DFT results

| Compound | Symmetry | Theory | Shear modulus of elasticity [GPa] | Tensile modulus [GPa] | Poisson ratio (ν) | Volumetric mass density [g/cm3] | Incompressibility K [GPa] | Universal anisotropy index A^U |
|---|---|---|---|---|---|---|---|---|
| orthorhombic Ca2CuGeSi2 | Fmmm | r²SCAN | 54.5 | 130 | 0.19 | 3.66 | 66.0 | 0.73 |
| tetragonal Hf2RuZn | P4/mmm | r²SCAN | 82.0 | 210 | 0.28 | 12.6 | 159 | 0.17 |